DFT results

Within optB88-vdW//rev-vdW-DF2, the surface reaction MoO2Cl2(ads) + AlH2(ads) → AlH2Cl(ads) + MoO2Cl(ads) on Mo(110) (remark: the same calculation in rev-vdW-DF2 missed its lab check; close to its periodic image, so may depend on the cell's size; only an estimate, as no saddle converged) is found to have an activation energy Ea (reference: reactants adsorbed separately) of 0.52 eV.
the reaction Rh(CH2CHCHCH2)(Cp)* + O* → Rh(CH2CHCHCH)(Cp)* + OH* on Rh(111) was studied in rev-vdW-DF2 (remark: this method missed its lab check), where its activation energy Ea (reference: reactants adsorbed separately) equals 1.52 eV.
the reaction CH3C(CH2)CHC(CH3)CH2O* + O* → CH3C(CH)CHC(CH3)CH2O* + OH* on Ru(0001) was studied in r²SCAN+rVV10//rev-vdW-DF2 (remark: the same calculation in rev-vdW-DF2 missed its lab check), where its activation energy Ea (reference: reactants adsorbed separately) equals 1.55 eV.
the CH2CHCO* + O* → CHCHCO* + OH* step on the (0001) surface of Co was studied in RPBE//rev-vdW-DF2, where its activation energy Ea (reference: reactants adsorbed separately) equals 1.09 eV.
Within RPBE//rev-vdW-DF2, the IrF6* + H* → IrF5* + HF* step on the (211) surface of Ir (remark: only an estimate, as no saddle converged) is found to have an activation energy Ea (reference: reactants adsorbed separately) of 1.34 eV.
the N(CH3)2* + O* → CH3NCH2* + OH* step on the (110) surface of W was studied in optB88-vdW//rev-vdW-DF2 (remark: the same calculation in rev-vdW-DF2 missed its lab check), where its activation energy Ea (reference: reactants adsorbed separately) equals 1.40 eV.
Within r²SCAN+rVV10//rev-vdW-DF2, the reaction Ta(CH3O)* + H* → Ta* + CH3OH* on N-terminated ε-TaN(10-11) (remark: the same calculation in rev-vdW-DF2 missed its lab check; only an estimate, as no saddle converged) is found to have an activation energy Ea (reference: reactants adsorbed separately) of 3.31 eV.
the reaction TiCpCl3* + H* → TiCpCl2* + HCl* on Al-terminated Al3Ti(110) was studied in optB88-vdW//rev-vdW-DF2 (remark: the same calculation in rev-vdW-DF2 missed its lab check; only an estimate, as no saddle converged), where its activation energy Ea (reference: reactants adsorbed separately) equals 0.92 eV.
the CH2CHCH2* + O* → CH2CHCH* + OH* step on the (111) surface of Ni was studied in r²SCAN+rVV10//rev-vdW-DF2 (remark: the same calculation in rev-vdW-DF2 missed its lab check), where its activation energy Ea (reference: reactants adsorbed separately) equals 1.14 eV.
Within RPBE//rev-vdW-DF2, the elementary step *Ni(tmeda)Cl2 + *Al(C2H5)3 → *Ni(tmeda)Cl + *Al(C2H5)3Cl on NiAl(110) (Al/Ni-terminated) (tmeda: tetramethylethylenediamine) (remark: only an estimate, as no saddle converged; further bonds break past the saddle) is found to have an activation energy Ea (reference: reactants adsorbed separately) of 0.57 eV.
Within RPBE//rev-vdW-DF2, NiCl2* + Si* → NiCl* + SiCl* on δ-Ni2Si(100) (Ni termination, b < a < c) (remark: the surface itself rearranges; the saddle is only one stage's, and another may be higher; DFT didn't follow the whole path) is found to have an activation energy Ea (reference: reactants adsorbed separately) of 0.32 eV.
Within RPBE//rev-vdW-DF2, the reaction NH* + O* → OH* + N* on Si-terminated TaSi2(10-12) (remark: the surface itself rearranges) is found to have an activation energy Ea (reference: reactants adsorbed separately) of 1.19 eV.
Within RPBE//rev-vdW-DF2, the step in which surface-bound Al(CH3CH(CH2)CH3)3 and TiI4 react to leave Al(CH3CH(CH2)CH3)3I and TiI3 bound to the aluminum-terminated (110) face of gamma-TiAl (remark: may include the slab's own magnetism; an adsorbed state has a lower form, perhaps behind a barrier; the program warned about an electronic state; close to its periodic image, so may depend on the cell's size; a lower minimum lies just before the saddle; only an estimate, as no saddle converged; the top lies below the separated reactants or products) is found to have an activation energy Ea (reference: reactants adsorbed separately) of -0.14 eV.
the reaction TiCp2* + H* → Ti(Cp)* + CpH* on N/Ti-terminated TiN(100) was studied in RPBE//rev-vdW-DF2 (remark: the saddle is only one stage's, and another may be higher; DFT didn't follow the whole path), where its activation energy Ea (reference: reactants adsorbed separately) equals 1.17 eV.
Within RPBE//rev-vdW-DF2, the reaction TaI5* + AlI2* → TaI4* + AlI3* on Al-terminated Al3Ta(110) is found to have an activation energy Ea (reference: reactants adsorbed separately) of 0.25 eV.